DFT results

With r2SCAN+rVV10, we obtain for the reaction Sn* + 4 F* + 2 PMe3(g) → Sn vacancy + SnF4(PMe3)2(g) at a top Sn atom (originally bonded to 5 O and 1 F) on fluorinated rutile SnO2(110) (9.3 F/nm²) (periodic surface cell, 1.29 nm² in area) (remark: not checked against measurements; sensitive to the slab's thickness) a net reaction energy per atom removed of 3.20 eV.